{"formula": "Al3MnTiZrHf", "sg": "#156", "xc": "SevenNet-l3i5 (machine-learned potential)", "remark": "doubtful: the cells may differ in a second way, such as a distortion that only some of them made, so their differences needn't come from the stated change", "energy of mixing from Hf2TiMnAl3 and Zr2TiMnAl3 in the P6mm structure [meV/atom]": 10.52}